We ran r²SCAN on BaAuIn6 [P4/mmm] and found that its barium electric field gradient (Vzz) is 3.06 ×10²¹ V/m², its EFG asymmetry parameter η at the Ba site is 0.00, its absolute value of eQV_zz/h at the barium nucleus is 17.4 MHz and its highest Ba NQR frequency is 8.72 MHz.
When TaCl4F [I-4] is calculated with r²SCAN+rVV10, the tantalum electric field gradient (Vzz) is -14.5 ×10²¹ V/m², the EFG asymmetry parameter η at the Ta site is 0.48, the absolute value of eQV_zz/h at the tantalum nucleus is 1113 MHz, the highest Ta NQR frequency is 233 MHz, the fluorine electric field gradient (Vzz) is 12.1 ×10²¹ V/m² and the EFG asymmetry parameter η at the F site is 0.26.
When hexagonal Li3Sb [P63/mmc] is calculated with r²SCAN, the antimony electric field gradient (Vzz) is 3.24 ×10²¹ V/m², the EFG asymmetry parameter η at the Sb site is 0.00, the absolute value of eQV_zz/h at the antimony nucleus is 42.5 MHz and the highest Sb NQR frequency is 12.8 MHz.
We ran r²SCAN on Zr4ZnSn [P4/mcc] and found that its zirconium electric field gradient (Vzz) is 7.37 ×10²¹ V/m², its EFG asymmetry parameter η at the Zr site is 0.39, its absolute value of eQV_zz/h at the zirconium nucleus is 31.3 MHz, its highest Zr NQR frequency is 9.14 MHz, its zinc electric field gradient (Vzz) is 3.98 ×10²¹ V/m² and its EFG asymmetry parameter η at the Zn site is 0.00.